* BiSnTe3 (space group R-3): r2SCAN+rVV10 enthalpy of formation -0.21 eV per atom
* Ni3AuS4 (space group R-3m): r2SCAN V/N 15.9 Å³ per atom
* ZrIBr (space group P31m): r2SCAN crystallographic density Dx 5.27 g/cc, energy above the lowest-energy combination of other phases 97 meV atom⁻¹, crystal binding energy relative to isolated atoms 3.93 eV per atom
* W26S53 (space group P1): HSE06 calculated minimum direct band gap 2.05 eV
* Ge2As2Te5 (space group P-3m1): r2SCAN+D4 bulk modulus K 28 GPa
* Nd4Cu5O11 (space group C2/m): r2SCAN+U crystallographic density Dx 6.72 g/cc, energy above the lowest-energy combination of other phases 32 meV atom⁻¹
* BaPbSn (space group P2/m): r2SCAN+rVV10 modulus of elasticity in shear 20 GPa, modulus of elasticity 51 GPa
* Zr2Nb2C3 (space group C2/m): r2SCAN enthalpy of formation -0.84 eV per atom